Calculated properties

HSE06 run on Ba5Bi2OS [P4/mmm, no. 123] finished: density = 5.696 g/cm³, ⟨d_NN⟩ = 3.074 Å, cell length a = 5.189 Å, cell length c = 12.48 Å, mean S-site bond distance (CN = 6) = 3.453 Å
r2SCAN run on Al8LaZr3 [P3m1, no. 156] finished: density = 4.611 g/cm³, ⟨d_NN⟩ = 2.811 Å, cell length a = 5.357 Å, cell length c = 9.106 Å, mean La-site bond distance (CN = 16) = 3.276 Å
r2SCAN run on O3SrZr [P21/m, no. 11] finished: density = 4.038 g/cm³, ⟨d_NN⟩ = 2.063 Å, cell length a = 6.016 Å, lattice constant b = 3.911 Å, cell length c = 8.472 Å, β (conventional cell) = 110.6 deg [lab value: O3SrZr (Pnma): density 5.45 g/cm³]
r2SCAN run on CdCsF6Y [P312, no. 149] finished: density = 3.784 g/cm³, ⟨d_NN⟩ = 2.284 Å, cell length a = 6.035 Å, cell length c = 6.236 Å, mean Cs-site bond distance (CN = 6) = 3.040 Å
HSE06 run on Cu2Se2SiTe2Zn [Fmm2, no. 42] finished: density = 5.443 g/cm³, ⟨d_NN⟩ = 2.431 Å, cell length a = 8.101 Å, lattice constant b = 8.263 Å, cell length c = 11.55 Å, mean Se–neighbor distance (4 nearest neighbors) = 2.442 Å
HSE06 run on NaS [Immm, no. 71] finished: density = 1.933 g/cm³, ⟨d_NN⟩ = 2.489 Å, cell length a = 4.339 Å, lattice constant b = 5.640 Å, cell length c = 7.732 Å, mean Na-site bond distance (CN = 6) = 2.889 Å [lab value: NaS (α, Na2O2 type, P-62m): density 2.01 g/cm³]
r2SCAN run on CuInSe2 [P3m1, no. 156] finished: density = 5.676 g/cm³, ⟨d_NN⟩ = 2.469 Å, cell length a = 4.097 Å, cell length c = 6.770 Å, minimum Cu–neighbor distance d_min = 2.411 Å [lab value: CuInSe2 (tetragonal, I-42d): density 5.78 g/cm³]
PBEsol run on ScInW2N6 [Pm] finished: density = 7.236 g/cm³, ⟨d_NN⟩ = 1.914 Å, cell length a = 5.323 Å, lattice constant b = 3.481 Å, cell length c = 7.949 Å, β (conventional cell) = 107.7 deg